When the (101) surface plane of Zr5O6S4 (I4/mmm) is calculated with r²SCAN, the surface energy is 1.08 J/m².
We ran r²SCAN on the (231) surface of YAu4 (I4/m) and found that its surface energy is 1.07 J/m².
When TiSi2O6 (Pbca) is calculated with r2SCAN (on a learned potential's structures, which DFT didn't relax again where its forces were small, with any size correction from that potential's own relaxations), the migration barrier for interstitial Cu along the easiest path is 1.53 eV.
We ran GGA-PBEsol on Sc2Zr3MoN6 (Cmmm) and found that its formation energy is -1.73 eV per atom.
When Y3BiS6 (P21/m) is calculated with HSE, the theoretical band gap is 2.63 eV.
We ran r²SCAN on Na2Mo3O10 (C2/c) and found that its shear modulus is 14 GPa and its Young's modulus is 38 GPa.
We ran r²SCAN on MoSn15Ge16Si32 (P-4) and found that its largest atomic moment is 1.27 μB, its magnetisation is 0.00 T and its lead of parallel spins over the best other order is -4 meV per magnetic atom.
When GaAsO4 (Cmcm) is calculated with r2SCAN+rVV10, the bulk modulus is 112 GPa.
We ran LDA against the same mixture relaxed again on CsCu5AuP2 (P4/mmm) (compare: mixture) and found that its energy in LDA above the mixture of its competing phases is 28 meV per atom.
When OsIr (P4/mmm) is calculated with r²SCAN, the formation energy is 0.05 eV per atom.
When Y6Zr3NbSn6 (P312) is calculated with r²SCAN, the formation energy is -0.71 eV per atom.
We ran r²SCAN on Y3AlThGe3O14 (R-3m) and found that its volume is 11.3 Å³ per atom.